Computed values

* NaSrSb in F-43m: the relaxation of a second structure type (r2SCAN) theoretical Kohn–Sham gap of the ZrBeSi-type phase 0.65 eV